First-principles data

According to LDA, Hf2Co2Au (100) in P4/mbm (t_film = 10.4 Å) (remark: doubtful: it includes the strain energy of another functional's geometry) has a surface energy of 2.37 J/m².

According to r2SCAN, MgZn2HgSTe3 in Pm has a computed band gap of 0.76 eV.

At the PBEsol level, a (010)-oriented film of La5FeAg2 (slab thickness of about 12 Å, indexed in the ordered cell, La atoms nearest the surface replaced with Ce) shows a mean distance to the nearest neighbour of 2.735 Å and a height between the outermost atoms of 10.25 Å.

According to PBEsol, GaAl3P2As2 (11-20) in P3m1 (t_film = 9.8 Å) has an electron affinity of 4.02 eV.

At the r2SCAN level, substitutional Fe on the Cu site (Fe_Cu) in TaNb4Cu4Si4 in I4/m (1-in-8 replacement) shows a density of states within about 0.4 eV of the Fermi level of 0.363 states/eV per atom, a spin polarisation near the Fermi level of -13.00 %, a net spin moment of the cell of 2.815 μB and a largest spin moment on one atom of 2.551 μB.

According to r2SCAN, a neutral Sn vacancy defect (Vac_Sn) in Sr2InSn in Fm-3m (supercell of 32 atoms) has a density of states within about 0.4 eV of the Fermi level of 0.578 states/eV per atom.

According to HISS, substitutional Pb on the Pd site (Pb_Pd) (next to 10 Pd and 4 Te) in Pd13Te3 in Fd-3m (1-in-26 replacement) has a density of states within about 0.4 eV of the Fermi level of 0.399 states/eV per atom.

According to optPBE-vdW, V3Mn2Fe in P4/mmm has a density of states within about 0.4 eV of the Fermi level of 0.997 states/eV per atom, a spin polarisation near the Fermi level of 14.36 % and a largest spin moment on one atom of 1.314 μB.

According to PET-OMat-S (machine-learned potential), Mo3WPt8 in Immm has a shear modulus (Hill average) of 82.87 GPa, a Young's modulus (Hill average) of 225.3 GPa, a highest zone-centre vibration of the computed cell of 207.9 cm⁻¹, an energy of mixing from MoPt2 and WPt2 in the P6/mmm structure of -0.605 meV/atom, a Poisson's ratio (Hill average) of 0.359 and a longitudinal speed of sound in a polycrystal of 4.570 km/s.

According to r2SCAN, Ga4AlSb5 in I-4 has a hole mass (harmonic mean over directions) of 0.098 m_e.

According to PBEsol, the (001) facet of YS2 (yttrium disulfide) in P2_1/c (t_film = 7.7 Å) has a surface energy of 0.76 J/m².

At the PBEsol level, Zr6GaBi2 in P-62m shows a density of states within about 0.2 eV of the Fermi level of 0.379 states/eV per atom, a shear modulus (Hill average) of 54.41 GPa, a Young's modulus (Hill average) of 140.5 GPa, an elastic constant C11 of 190.5 GPa, an elastic constant C12 of 85.87 GPa and an elastic constant C13 of 79.71 GPa.